DFT results

* SiO2 (amorphous, dried, strained and exposed Si sites, 1.4 free OH/nm²), band of the rock of CH3 bonded to Si (the highest in wavenumber of 3 such; 3 modes per cell) at the reacting site after the step O-H* + SiMe3(NMe2) → O-SiMe3* + HNMe2, 1.5 nm² cell: r2SCAN+rVV10 (remark: such values missed their lab check in r2SCAN+rVV10; one small patch, and a learned potential made the glass; the product may have lower forms) minimum harmonic wavenumber among the band's modes 862 cm⁻¹, ν̃_harm of the band's highest-wavenumber component 879 cm⁻¹
* F-terminated Si(100)-(2×1) (one F per dimer atom), band of the Si-F stretch of F bonded to Si (8 modes per cell), 1.2 nm² cell: r2SCAN+rVV10 minimum harmonic wavenumber among the band's modes 850 cm⁻¹, ν̃_harm of the band's highest-wavenumber component 903 cm⁻¹, harmonic vibrational frequency for an electric field normal to the surface 903 cm⁻¹, harmonic vibrational wavenumber for polarisation in the surface plane 862 cm⁻¹